Calculated properties

LiB3O5 (P21), (001) surface by DFT (r2SCAN) -> γ<sub>surf</sub> 0.59 J m-2
InGaV2O6 (Pnma) by r²SCAN+U -> maximum magnetic moment on an individual atom 1.44 μ_B, μ_0M_s 0.00 T, energy gain of the FM state over the most stable alternative spin configuration -15 meV per magnetic atom
monoclinic AuIn<sub>2</sub>GaO<sub>5</sub> (No. 12) by DFT (r2SCAN) -> density 7.84 g/cc, energy above the convex hull of competing phases 54 meV atom⁻¹, E<sub>coh</sub> 4.38 eV/atom
tetragonal LiAgGeO<sub>2</sub> (No. 136) by DFT (r2SCAN) -> computed minimum direct band gap 0.40 eV
rhombohedral BiRh<sub>3</sub>S<sub>6</sub> (No. 148) by r²SCAN+rVV10 -> computed minimum direct band gap 0.89 eV
orthorhombic BaS<sub>3</sub>O<sub>9</sub> (No. 44) by hybrid DFT (HSE06) -> mean atomic volume 20.3 Å3/atom
orthorhombic Hg<sub>2</sub>CdSeS<sub>2</sub> (No. 36), (010) surface by r²SCAN+rVV10 (remark: perhaps lowered by a distortion) -> γ<sub>surf</sub> 0.35 J m-2
monoclinic GeSi<sub>2</sub>N<sub>4</sub> (No. 9) by DFT (r2SCAN) -> total magnetic moment per atom 0.00 Bohr magnetons per atom